Within r2SCAN, an O atom (bonded to 1 In and 2 Ga; 2.72 Å from the defect) at an O vacancy (charge +2; the missing O was bonded to 2 In and 1 Ga; nearest metals Ga at 2.1 Å, In at 2.5 Å, In at 2.5 Å, Ga at 2.6 Å and Ga at 3.3 Å) in amorphous InGaZnO₄ (remark: such values missed their lab check; a learned potential made the glass) is found to have a ¹⁷O C_Q of 5.31 MHz and a ηQ of 0.38.